DFT results

- m-hafnium oxide, Li interstitial defect neighboring Hf-site Lu, ground-state structure at each charge state q: HSEsol (remark: the supercell may bias an open shell's anisotropy; not checked against measurements) lowest eigenvalue of the elastic dipole tensor in charge state +1, with the Fermi level at the VBM (positive for lattice expansion) 4.2 eV, middle eigenvalue of the elastic dipole tensor, charge state +1, E$_F$ at the valence band maximum (positive for lattice expansion) 7.4 eV, largest principal value of the elastic dipole tensor in charge state +1 with the Fermi level at the VBM (positive for lattice expansion) 15.4 eV
- 4H-silicon carbide, Si-site Zn, at the h site of Si, total magnetic moment 3 μ_B for q = +1 and 2 μ_B for q = 0: HSE06 (remark: the spin is unsure; such barriers missed their lab check, and real ones can be far lower) classical hole capture barrier at charge 0 from the configuration coordinate diagram 0.00 eV, non-radiative hole-capture barrier by Marcus theory, starting from charge state 0 0.01 eV